Simulation summary

GeSe2 in non-crystalline form, reaction Ge-Se + HBr → Ge-Br + H-Se of one molecule with one Ge-Se bond, at one 2.51 Å bond picked as typical, with the attacked Ge bonded to 3 Se and 1 Ge, and the leaving Se to 3 Ge at angles of 105° and 111° to the bond, with the molecule beside it, before it reacts | r2SCAN+rVV10 (remark: a learned potential made the glass) | distance from the attacked Ge to the leaving Se: 2.50 Å | distance from the attacked Ge to the molecule's Br: 3.84 Å | distance from the molecule's Br to the transferred H: 1.50 Å | distance from the leaving Se to the transferred H: 3.33 Å
GeSe in non-crystalline form, reaction Ge-Se + H2 → Ge-H + H-Se of one molecule with one Ge-Se bond, at one 2.48 Å bond picked for a low transition state, with the attacked Ge bonded to 2 Se and 2 Ge, and the leaving Se to 2 Ge at an angle of 86° to the bond, in the product | r2SCAN+rVV10 (remark: a learned potential made the glass; other bonds change too) | distance from the attacked Ge to the leaving Se: 3.64 Å | distance from the attacked Ge to the molecule's attacking H: 1.55 Å | distance from the molecule's attacking H to the transferred H: 4.07 Å | distance from the leaving Se to the transferred H: 1.48 Å